Computed values

formula & system & theory & remark & additional s electron count in the atom's sphere compared with its defect-free value \\
\hline
amorphous InGaZnO_x (In/Ga/Zn molar ratio 2/3/1) & Zn atom (with a share of the trapped electrons; neighbours O at 1.90, 1.96 and 2.08 Å; nearest metal Zn at 2.62 Å; 3.04 Å from the defect) at interstitial H (charge -1; as a hydroxyl; nearest metals Ga at 2.3 Å, In at 2.8 Å, In at 2.8 Å, In at 2.9 Å and Ga at 2.9 Å) & r2SCAN meta-GGA & a learned potential made the glass; metals trap two of the electrons, and in HSE06 such forms are almost never as stable as charge +1; includes a lasting rearrangement of the glass & 0.06 \\
amorphous Ga-Zn-O with Ga:Zn = 2:1 & Zn atom (with a share of the trapped electrons; neighbours O at 1.98, 2.02 and 2.09 Å; nearest metal Ga at 2.37 Å; 3.27 Å from the defect) at interstitial H (charge -1; as a hydroxyl; nearest metals Ga at 2.4 Å, Ga at 2.4 Å, Ga at 2.6 Å, Ga at 2.9 Å and Ga at 3.0 Å) & r2SCAN meta-GGA & a learned potential made the glass; metals trap two of the electrons; includes a lasting rearrangement of the glass & 0.08 \\
amorphous In-Ga-O with In:Ga = 1:5 & Ga atom (with a share of the trapped electrons; neighbours O at 1.82, 1.88 and 1.94 Å; nearest metal Ga at 2.48 Å; 1.45 Å from the defect) at an O vacancy (charge 0; the missing O was bonded to 3 Ga; nearest metals Ga at 1.5 Å, Ga at 1.5 Å, Ga at 3.4 Å, Ga at 3.7 Å and Ga at 3.7 Å) & r2SCAN meta-GGA & a learned potential made the glass; includes a lasting rearrangement of the glass & 0.05 \\
amorphous In2O3 & In atom (with a share of the trapped electrons; neighbours O at 2.12, 2.13 and 2.14 Å; nearest metal In at 2.88 Å; 1.76 Å from the defect) at an O vacancy (charge 0; the missing O was bonded to 3 In; nearest metals In at 1.8 Å, In at 2.0 Å, In at 2.6 Å, In at 3.5 Å and In at 3.8 Å) & r2SCAN meta-GGA & a learned potential made the glass; the structure isn't a minimum in HSE06 & 0.14 \\
amorphous InGaZnO_x (In/Ga/Zn molar ratio 2/1/2) & In atom (with a share of the trapped electrons; neighbours O at 2.14, 2.15 and 2.35 Å; nearest metal Zn at 2.71 Å; 3.26 Å from the defect) at interstitial H (charge -1; as a hydroxyl; nearest metals Ga at 2.3 Å, Zn at 2.4 Å, In at 2.9 Å, Zn at 3.1 Å and In at 3.3 Å) & r2SCAN meta-GGA & a learned potential made the glass; the structure isn't a minimum in HSE06; metals trap two of the electrons, and in HSE06 such forms are almost never as stable as charge +1; includes a lasting rearrangement of the glass & 0.23 \\
amorphous In-Ga-Zn oxide (In:Ga:Zn = 2:1:3) & In atom (with a share of the trapped electrons; neighbours O at 2.08, 2.19, 2.25 and 2.64 Å; nearest metal Ga at 2.58 Å; 3.75 Å from the defect) at interstitial H (charge -1; as a hydroxyl; nearest metals Zn at 2.4 Å, Ga at 2.5 Å, Ga at 2.5 Å, Ga at 2.6 Å and Zn at 3.3 Å) & r2SCAN meta-GGA & a learned potential made the glass; metals trap two of the electrons, and in HSE06 such forms are almost never as stable as charge +1; includes a lasting rearrangement of the glass & 0.15 \\
amorphous InGaZnO_x (In/Ga/Zn molar ratio 4/1/1) & In atom (with a share of the trapped electrons; neighbours O at 2.18, 2.21, 2.21, 2.25 and 2.36 Å; nearest metal In at 2.89 Å; 3.93 Å from the defect) at interstitial H (charge -1; as a hydroxyl; nearest metals In at 2.6 Å, In at 2.7 Å, In at 2.8 Å, Zn at 3.2 Å and In at 3.2 Å) & r2SCAN meta-GGA & a learned potential made the glass; it may ionize in a larger cell; metals trap two of the electrons, and in HSE06 such forms are almost never as stable as charge +1 & 0.09 \\
amorphous InGaZnO_x (In/Ga/Zn molar ratio 1/3/2) & In atom (with a share of the trapped electrons; neighbours O at 2.19, 2.26, 2.28, 2.33 and 2.39 Å; nearest metal Zn at 2.76 Å; 1.8 Å from the defect) at an O vacancy (charge 0; the missing O was bonded to 1 In and 2 Zn; nearest metals Zn at 1.8 Å, In at 1.8 Å, Zn at 1.8 Å, In at 3.4 Å and In at 3.4 Å) & r2SCAN meta-GGA & a learned potential made the glass & 0.12 \\
amorphous InGaZnO_x (In/Ga/Zn molar ratio 3/2/1) & In atom (with a share of the trapped electrons; neighbours O at 2.16, 2.19, 2.26 and 2.38 Å; nearest metal In at 3.12 Å; 3.23 Å from the defect) at interstitial H (charge -1; as a hydroxyl; nearest metals Ga at 2.5 Å, In at 2.6 Å, Zn at 2.6 Å, Zn at 3.0 Å and In at 3.1 Å) & r2SCAN meta-GGA & a learned potential made the glass; it may ionize in a larger cell; metals trap two of the electrons, and in HSE06 such forms are almost never as stable as charge +1; includes a lasting rearrangement of the glass & 0.12 \\
amorphous Ga-Zn-O with Ga:Zn = 1:5 & Zn atom (with a share of the trapped electrons; neighbours O at 2.01, 2.07 and 2.16 Å; nearest metal Zn at 2.44 Å; 1.72 Å from the defect) at an O vacancy (charge 0; the missing O was bonded to 4 Zn; nearest metals Zn at 1.5 Å, Zn at 1.7 Å, Zn at 2.4 Å, Zn at 2.9 Å and Zn at 3.0 Å) & r2SCAN meta-GGA & a learned potential made the glass; includes a lasting rearrangement of the glass & 0.09 \\
amorphous Ga-Zn-O with Ga:Zn = 1:2 & Zn atom (with a share of the trapped electrons; neighbours O at 1.94, 2.11 and 2.26 Å; nearest metal Zn at 2.37 Å; 3.62 Å from the defect) at interstitial H (charge -1; as a hydroxyl; nearest metals Ga at 2.3 Å, Zn at 2.4 Å, Ga at 2.6 Å, Ga at 2.7 Å and Zn at 2.8 Å) & r2SCAN meta-GGA & a learned potential made the glass; it may ionize in a larger cell; metals trap two of the electrons, and in HSE06 such forms are almost never as stable as charge +1 & 0.13 \\
amorphous InGaZnO4 (cooled at 3 K/ps) & In atom (with a share of the trapped electrons; neighbours O at 2.14, 2.22 and 2.29 Å; nearest metal In at 2.98 Å; 1.41 Å from the defect) at an O vacancy (charge 0; the missing O was bonded to 2 In and 1 Ga; nearest metals In at 1.4 Å, In at 2.3 Å, Ga at 2.4 Å, In at 3.1 Å and Zn at 3.2 Å) & r2SCAN meta-GGA & a learned potential made the glass & 0.27 \\
amorphous In-Zn-O with In:Zn = 5:1 & In atom (with a share of the trapped electrons; neighbours O at 2.07, 2.15, 2.26, 2.33 and 2.37 Å; nearest metal In at 2.89 Å; 4.11 Å from the defect) at interstitial H (charge -1; as a hydroxyl; nearest metals In at 2.5 Å, In at 2.5 Å, In at 2.6 Å, In at 2.9 Å and In at 2.9 Å) & r2SCAN meta-GGA & a learned potential made the glass; the structure isn't a minimum in HSE06; it may ionize in a larger cell; metals trap two of the electrons, and in HSE06 such forms are almost never as stable as charge +1; includes a lasting rearrangement of the glass & 0.08 \\
amorphous In-Ga-O with In:Ga = 2:1 & In atom (with a share of the trapped electrons; neighbours O at 2.17, 2.21, 2.23, 2.34 and 2.37 Å; nearest metal Ga at 3.08 Å; 1.86 Å from the defect) at an O vacancy (charge 0; the missing O was bonded to 2 In and 1 Ga; nearest metals Ga at 1.5 Å, In at 1.9 Å, In at 2.4 Å, In at 3.2 Å and Ga at 3.3 Å) & r2SCAN meta-GGA & a learned potential made the glass & 0.06 \\
amorphous In-Ga-O with In:Ga = 3:1 & In atom (with a share of the trapped electrons; neighbours O at 2.09, 2.22, 2.27 and 2.29 Å; nearest metal In at 2.86 Å; 2.52 Å from the defect) at interstitial H (charge -1; as a hydroxyl; nearest metals In at 2.5 Å, In at 2.6 Å, In at 2.8 Å, In at 3.0 Å and In at 3.3 Å) & r2SCAN meta-GGA & a learned potential made the glass; it may ionize in a larger cell; metals trap two of the electrons, and in HSE06 such forms are almost never as stable as charge +1 & 0.15 \\
amorphous InGaZnO_x (In/Ga/Zn molar ratio 1/1/4) & In atom (with a share of the trapped electrons; neighbours O at 2.04, 2.10 and 2.30 Å; nearest metal Zn at 2.73 Å; 1.82 Å from the defect) at an O vacancy holding one H (charge -1; as H on metal; the missing O was bonded to 1 In and 2 Zn; nearest metals Zn at 1.6 Å, Zn at 1.8 Å, In at 1.8 Å, In at 2.8 Å and Zn at 2.8 Å) & r2SCAN meta-GGA & a learned potential made the glass; metals trap two of the electrons, and in HSE06 such forms are almost never as stable as charge +1 & 0.12 \\
amorphous InGaZnO_x (In/Ga/Zn molar ratio 5/1/6) & In atom (with a share of the trapped electrons; neighbours O at 2.06, 2.17, 2.35 and 2.48 Å; nearest metal In at 2.73 Å; 4.89 Å from the defect) at interstitial H (charge -1; as a hydroxyl; nearest metals Zn at 2.6 Å, In at 2.7 Å, Ga at 2.8 Å, Zn at 2.8 Å and In at 2.8 Å) & r2SCAN meta-GGA & a learned potential made the glass; it may ionize in a larger cell; metals trap two of the electrons, and in HSE06 such forms are almost never as stable as charge +1 & 0.12 \\
amorphous In-Zn oxide (In:Zn = 2:1) & In atom (with a share of the trapped electrons; neighbours O at 2.19, 2.20, 2.21 and 2.21 Å; nearest metal Zn at 2.62 Å; 3.95 Å from the defect) at interstitial H (charge -1; as a hydroxyl; nearest metals Zn at 2.5 Å, In at 2.6 Å, In at 2.6 Å, Zn at 2.7 Å and In at 2.9 Å) & r2SCAN meta-GGA & a learned potential made the glass; it may ionize in a larger cell; metals trap two of the electrons, and in HSE06 such forms are almost never as stable as charge +1; includes a lasting rearrangement of the glass & 0.13 \\
amorphous InGaZnO_x (In/Ga/Zn molar ratio 2/1/1) & In atom (with a share of the trapped electrons; neighbours O at 2.07, 2.12, 2.17, 2.22 and 2.46 Å; nearest metal In at 2.82 Å; 2.6 Å from the defect) at an O vacancy (charge 0; the missing O was bonded to 2 In, 1 Ga and 1 Zn; nearest metals Ga at 2.2 Å, Zn at 2.2 Å, In at 2.3 Å, In at 2.6 Å and In at 3.0 Å) & r2SCAN meta-GGA & a learned potential made the glass; includes a lasting rearrangement of the glass & 0.07 \\
amorphous InGaZnO_x (In/Ga/Zn molar ratio 3/1/2) & In atom (with a share of the trapped electrons; neighbours O at 2.15, 2.17 and 2.41 Å; nearest metal Zn at 2.99 Å; 1.99 Å from the defect) at an O vacancy holding one H (charge -1; as H on metal; the missing O was bonded to 1 In and 3 Zn; nearest metals Zn at 1.7 Å, Zn at 1.9 Å, In at 2.0 Å, Zn at 2.1 Å and Zn at 3.3 Å) & r2SCAN meta-GGA & a learned potential made the glass; it may ionize in a larger cell; metals trap two of the electrons, and in HSE06 such forms are almost never as stable as charge +1 & 0.25 \\
amorphous In-Zn-O with In:Zn = 1:3 & In atom (with a share of the trapped electrons; neighbours O at 2.20, 2.28, 2.29, 2.30 and 2.47 Å; nearest metal Zn at 2.68 Å; 2.16 Å from the defect) at an O vacancy holding one H (charge -1; as H on metal; the missing O was bonded to 1 In and 3 Zn; nearest metals Zn at 1.9 Å, Zn at 2.0 Å, Zn at 2.1 Å, In at 2.2 Å and Zn at 3.1 Å) & r2SCAN meta-GGA & a learned potential made the glass; it may ionize in a larger cell; metals trap two of the electrons, and in HSE06 such forms are almost never as stable as charge +1 & 0.15 \\
amorphous Ga-Zn-O with Ga:Zn = 1:1 & Ga atom (with a share of the trapped electrons; neighbours O at 1.82 and 1.89 Å; nearest metal Ga at 2.43 Å; 1.2 Å from the defect) at an O vacancy (charge 0; the missing O was bonded to 2 Ga and 1 Zn; nearest metals Ga at 1.2 Å, Ga at 1.7 Å, Zn at 2.7 Å, Ga at 3.1 Å and Zn at 3.3 Å) & r2SCAN meta-GGA & a learned potential made the glass & 0.20 \\
amorphous In-Zn-O with In:Zn = 1:2 & In atom (with a share of the trapped electrons; neighbours O at 2.06, 2.09 and 2.31 Å; nearest metal Zn at 2.56 Å; 3.11 Å from the defect) at interstitial H (charge -1; as a hydroxyl; nearest metals Zn at 2.5 Å, Zn at 2.7 Å, In at 2.8 Å, Zn at 2.8 Å and In at 3.1 Å) & r2SCAN meta-GGA & a learned potential made the glass; it may ionize in a larger cell; metals trap two of the electrons, and in HSE06 such forms are almost never as stable as charge +1; includes a lasting rearrangement of the glass & 0.18 \\
amorphous Ga-Zn-O with Ga:Zn = 5:1 & Ga atom (with a share of the trapped electrons; neighbours O at 1.89, 1.94 and 2.00 Å; nearest metal Ga at 2.41 Å; 2.54 Å from the defect) at interstitial H (charge -1; as a hydroxyl; nearest metals Zn at 2.5 Å, Ga at 2.5 Å, Ga at 2.6 Å, Ga at 2.6 Å and Ga at 2.8 Å) & r2SCAN meta-GGA & a learned potential made the glass; metals trap two of the electrons & 0.15 \\